Simulation summary

Crystal  Functional  Result
P63/mmc Be(0001) on Pnma NiSi(001)  r²SCAN+rVV10  work of separation 2.82 J/m2; shortest nearest-neighbour distance across the interface 2.12 angstrom; ΔΦ (Be relative to NiSi) 0.79 eV
Au(111) on MoSi-ended Mo5Si3(110) (W5Si3 structure)  r²SCAN+rVV10  work of separation 3.19 J/m2; work of adhesion Wad (at most 2γ_metal) 2.45 J/m2; contact angle (CA) 0 degrees; interfacial separation 1.90 angstrom